At the r2SCAN meta-GGA level, MgTiSb2O8 [Cmm2] shows a ρ_calc of 5.55 g/cc, an energy relative to competing phases of 31 meV atom⁻¹ and an atomization energy per atom of 5.12 eV/atom.